| formula | symmetry | system | theory | remark | lowest optical phonon at the zone centre (negative if imaginary) [cm⁻¹] |
|---|---|---|---|---|---|
| magnesium lead tin telluride MgPb$_2$SnTe$_4$ | P2/m, no. 10 | - | MACE-MPA-0 (machine-learned potential) | - | 28.09 |
| C14H16N2O6 | P-1 | at 8 GPa | rVV10 | doubtful: the cell isn't fully relaxed | 107.5 |